First-principles data

* Sc2InAlN4 [C2/m], +1.6% uniaxial strain along [100]: DFT-PBE (remark: doubtful) CBM effective mass 0.64 mₑ
* ordered Ta0.25Nb0.75N [C2]: DFT-PBEsol (remark: doubtful) CBM effective mass 0.49 mₑ
* Mg2Zn2S3Se [P3m1], +2.4% biaxial strain in the (10-10) plane: DFT-r2SCAN CBM effective mass 0.22 mₑ
* La3YO6 (lanthanum yttrium oxide) [Pm], -1.5% biaxial strain in the (001) plane, other dimensions held: BLYP (remark: doubtful) CBM effective mass 1.67 mₑ
* MoSe2 (molybdenum selenide), 2D sheet, +0.75% biaxial strain in its plane: DFT-PBEsol CBM effective mass 0.51 mₑ
* ordered Sc0.25Ga0.25Al0.5N [P-42m]: DFT-PBE CBM effective mass 0.29 mₑ
* BGaN3Sc [P-3m1]: DFT-PBE CBM effective mass 0.99 mₑ
* Ba2ZrTiO6 [P4/mmm], at 4 GPa: DFT-PBEsol (remark: doubtful) CBM effective mass 0.65 mₑ